DFT results

r²SCAN run on ordered GaAs0.25P0.75 (space group P-43m) finished: temperature derivative of the conduction band minimum energy at room temperature without thermal expansion = -0.22 meV/K, ZPR_c at fixed lattice constants = -35 meV, electron–phonon renormalisation of the conduction band minimum at room temperature with fixed lattice parameters = -81 meV
r²SCAN run on elpasolite ScNaCs2F6 (remark: The zero-point shift is larger than 1.5 eV, far beyond any that we have tested, so it's doubtful) finished: temperature coefficient of the valence band edge at room temperature (fixed lattice) = 1.02 meV/K, fixed-lattice zero-point renormalisation of the valence band edge = 712 meV, VBM renormalization at room temperature without thermal expansion = 891 meV
r²SCAN run on double perovskite YBa2SbO6 finished: temperature coefficient of the valence band edge at room temperature (fixed lattice) = 0.44 meV/K, fixed-lattice zero-point renormalisation of the valence band edge = 240 meV, VBM renormalization at room temperature without thermal expansion = 322 meV
r²SCAN run on orthorhombic calcium metastannate finished: temperature derivative of the conduction band minimum energy at room temperature without thermal expansion = -0.27 meV/K, ZPR_c at fixed lattice constants = -157 meV, electron–phonon renormalisation of the conduction band minimum at room temperature with fixed lattice parameters = -200 meV
r²SCAN run on ordered Mg0.75Cd0.25Te (space group P-4m2) finished: temperature coefficient of the valence band edge at room temperature (fixed lattice) = 0.36 meV/K, fixed-lattice zero-point renormalisation of the valence band edge = 50 meV, VBM renormalization at room temperature without thermal expansion = 133 meV
r²SCAN run on PdNdKO3 (space group C2/m) finished: temperature derivative of the conduction band minimum energy at room temperature without thermal expansion = -0.15 meV/K, ZPR_c at fixed lattice constants = -125 meV, electron–phonon renormalisation of the conduction band minimum at room temperature with fixed lattice parameters = -148 meV
r²SCAN run on chalcopyrite silver thioaluminate finished: temperature derivative of the conduction band minimum energy at room temperature without thermal expansion = -0.17 meV/K, ZPR_c at fixed lattice constants = -51 meV, electron–phonon renormalisation of the conduction band minimum at room temperature with fixed lattice parameters = -81 meV
r²SCAN run on ordered W0.75Mo0.25Se2 (space group P-6m2) finished: temperature coefficient of the valence band edge at room temperature (fixed lattice) = 0.01 meV/K, fixed-lattice zero-point renormalisation of the valence band edge = 3 meV, VBM renormalization at room temperature without thermal expansion = 4 meV